At the r2SCAN+rVV10 level, ThTe$_{2}$ (space group P$\bar{3}$m1) shows a density of 6.74 g/cm³, an energy above competing phases of 79 meV/atom and a cohesive energy of 5.13 eV/atom.

At the r2SCAN+U level, LiMnO$_{4}$ (space group Cmcm) shows a density of 2.93 g/cm³ and an energy above competing phases of 270 meV/atom.